First-principles data

Within PBEsol, CaPN (P21/m) is found to have an energy of formation of -0.9 eV/atom.

Within r2SCAN+SOC, ZrAuIn (P63mc) is found to have an energy of formation of -0.6 eV/atom.

Within BEEF-vdW, tetragonal GaNb2Ti (P42/mmc, #131) is found to have an energy of formation of -0.2 eV/atom.

Within r2SCAN+D3(BJ), monoclinic TiTe3 (P21/m, #11) is found to have an energy of formation of -0.6 eV/atom.

Within optB88-vdW, tetragonal Cu2Zr8InMg (I4/mmm, #139) (remark: doubtful: it includes the strain energy of another functional's geometry) is found to have an energy of formation of -0.1 eV/atom.

Within r²SCAN, monoclinic WMo3O12 (Cm, #8) is found to have an energy of formation of -2.1 eV/atom.

Within MACE-MPA-0 (machine-learned potential), orthorhombic PtMoW2 (Pmmm, #47) is found to have an energy of formation of 0.1 eV/atom.

tetragonal Ga2Cd3MgCa6 (I4mm, #107) was studied in HSE06, where its energy of formation equals -0.3 eV/atom.

RbZn4P2As (P4/mmm) was studied in r2SCAN+rVV10 (remark: doubtful: it includes the strain energy of another functional's geometry), where its energy of formation equals -0.4 eV/atom.

Hf6SeS5 (P-62m) was studied in HSE06, where its energy of formation equals -1.5 eV/atom.

Within r²SCAN, cubic Zn4MoTa (F-43m, #216) is found to have an energy of formation of -0.1 eV/atom.

cubic AgCa2As (Fm-3m, #225) was studied in HSE06 (remark: doubtful: it includes the strain energy of another functional's geometry), where its energy of formation equals -0.8 eV/atom.

trigonal Re3TiS6Te2 (P3m1, #156) was studied in BEEF-vdW, where its energy of formation equals -0.4 eV/atom.

Within r²SCAN, rhombohedral Sr4Ca (R-3m, #166) is found to have an energy of formation of 0.0 eV/atom.

Within r²SCAN, cubic In2Rh (Fm-3m, #225) is found to have an energy of formation of -0.4 eV/atom.

Within r2SCAN+D3(BJ), monoclinic LiAuK2S2 (C2/m, #12) is found to have an energy of formation of -1.1 eV/atom.